DFT results

- Zr4RhGa (space group I422), neutral Rh-on-Zr antisite, 24-atom cell, from the pure elements: hybrid DFT (HSE06) (remark: doubtful: it includes the strain energy of another functional's geometry) E_form -0.36 eV
- KLiMgO2 (space group #12): rMGGAC electron effective mass 0.48 m₀